MgMoRu2 [P4/mmm] was studied in r²SCAN, where its Mo 4d PDOS per atom integrated over occupied states equals 5.0, its normalized first moment of the occupied Mo 4d projected density of states about EF equals -3.73 eV, its Ru 4d PDOS per atom integrated over occupied states equals 7.5 and its normalized first moment of the occupied Ru 4d projected density of states about EF equals -2.81 eV.
Within r²SCAN, Rb2Ta3S6 [No. 36] is found to have a Rb 4p PDOS per atom integrated over occupied states of 6.0, a normalized first moment of the occupied Rb 4p projected density of states about EF of -12.40 eV, a Ta 5d PDOS per atom integrated over occupied states of 3.9, a S 3p PDOS per atom integrated over occupied states of 4.6 and a normalized first moment of the occupied S 3p projected density of states about EF of -3.95 eV.
Ba2RhIrGe2 [No. 115] was studied in r²SCAN+rVV10, where its Ge 4s PDOS per atom integrated over occupied states equals 1.6, its normalized first moment of the occupied Ge 4s projected density of states about EF equals -8.88 eV, its Ge 4p PDOS per atom integrated over occupied states equals 3.2 and its normalized first moment of the occupied Ge 4p projected density of states about EF equals -3.21 eV.
SmNiGa4 [No. 63] was studied in r²SCAN, where its Ga 4p PDOS per atom integrated over occupied states equals 2.1 and its normalized first moment of the occupied Ga 4p projected density of states about EF equals -3.62 eV.
Within r²SCAN, La2Rh2Si [C2/c] is found to have a La 5d PDOS per atom integrated over occupied states of 2.1, a normalized first moment of the occupied La 5d projected density of states about EF of -2.45 eV, a La 4f PDOS per atom integrated over occupied states of 0.2, a normalized first moment of the occupied La 4f projected density of states about EF of -1.99 eV, a Rh 4d PDOS per atom integrated over occupied states of 8.3 and a normalized first moment of the occupied Rh 4d projected density of states about EF of -2.68 eV.
MgAg3Ga2 [No. 65] was studied in r²SCAN, where its Ag 4d PDOS per atom integrated over occupied states equals 9.8, its normalized first moment of the occupied Ag 4d projected density of states about EF equals -5.32 eV, its Ga 4s PDOS per atom integrated over occupied states equals 1.4, its normalized first moment of the occupied Ga 4s projected density of states about EF equals -6.24 eV, its Ga 4p PDOS per atom integrated over occupied states equals 2.6 and its normalized first moment of the occupied Ga 4p projected density of states about EF equals -3.44 eV.
YAg3Pd4O12 [No. 204] was studied in r²SCAN, where its O 2p PDOS per atom integrated over occupied states equals 4.9 and its normalized first moment of the occupied O 2p projected density of states about EF equals -4.21 eV.
Within r²SCAN+rVV10, La4GaNTe [No. 63] is found to have a La 5d PDOS per atom integrated over occupied states of 1.9, a normalized first moment of the occupied La 5d projected density of states about EF of -2.03 eV, a La 4f PDOS per atom integrated over occupied states of 0.2, a normalized first moment of the occupied La 4f projected density of states about EF of -1.89 eV, a Ga 4s PDOS per atom integrated over occupied states of 1.3 and a normalized first moment of the occupied Ga 4s projected density of states about EF of -5.80 eV.